Crystal & Symmetry & System & lab value & Functional & Result \\
\hline
V2PtC(0001) & #194 & - & - & BEEF-vdW, on RPBE's structures & adsorption energy of CO by BEEF-vdW -2.37 eV \\
Cd2Ga2Se5 & P21 & (100) surface & - & r²SCAN+rVV10 & ionization potential 5.67 eV \\
Fe3Ir8 & #12 & neutral iron vacancy & - & DFT-r2SCAN & change of the net moment by a vacancy -3.11 μB \\
Be31FeO32 & #42 & - & - & r²SCAN0 & volume 7.2 Å³ per atom \\
La4Zn2O & #227 & - & - & DFT-r2SCAN & density 6.61 g/cm³; energy above competing phases 32 meV/atom; cohesive energy 4.12 eV/atom; states at Fermi level 0.47 per eV per atom \\
Sr2AuP & #11 & - & - & G0W0@r²SCAN (with r²SCAN's spin-orbit coupling added) & theoretical least direct gap by G0W0 with spin-orbit coupling 1.39 eV; theoretical excess of the least direct gap over the band gap by G0W0 with spin-orbit coupling 0.00 eV \\
ZrNbC2 & #166 & - & - & DFT-r2SCAN & energy of formation -0.84 eV per atom \\
RuB & P-6m2 & (11-21) surface & - & RPBE & adsorption energy of H by RPBE -0.35 eV; adsorption energy of CH3 by RPBE 0.65 eV; adsorption energy of H less that of CH3 by RPBE -1.00 eV \\
ordered Hg0.8Cd0.2Te0.2Se0.8 & #119 & - & - & r²SCAN+rVV10 & elongation of the equilibrium shape 1; flatness of the equilibrium shape 1.37; share of the equilibrium shape on its main form of face 42 %; mean surface energy of the equilibrium shape 0.30 J/m²; formation energy of a 5 nm particle -0.232 eV per atom; sphericity of the equilibrium shape 0.90 \\
ScIrGe(112) & #62 & - & - & r²SCAN+rVV10 & work function 4.27 eV \\
ordered Ba1.75Ca0.25MnFeO6(10-10) & #160 & - & - & DFT-r2SCAN & surface energy 0.72 J/m² \\
cubic Ag2O & #224 & - & density 7.22 g/cm³ (cubic, 298 K), cohesive energy 2.92 eV per atom (heats of formation) & DFT-r2SCAN & density 7.15 g/cm³; cohesive energy 3.01 eV/atom \\